Computed values

| formula | method | remark | terrace hopping barrier, upper terrace [eV] | energy barrier for hops parallel to the step, at its lower edge [eV] | step-descent barrier by hopping, from the upper step edge [eV] | Ehrlich–Schwoebel barrier for hopping (step-descent saddle energy minus terrace saddle energy) [eV] | step-edge exchange barrier for downward transport, referenced to the adatom at the upper edge [eV] | Ehrlich–Schwoebel barrier for exchange (step-descent saddle energy minus terrace saddle energy) [eV] |
|---|---|---|---|---|---|---|---|---|
| one Ta adatom at the triangular-microfaceted B step of the Cu(111) surface | r²SCAN+rVV10 | this method missed its lab check on barriers; the adatom is metastable, as it's lower once it enters or rearranges the surface; functionals disagree on its spin | 0.065 | 0.327 | 1.038 | 0.972 | 0.054 | -0.011 |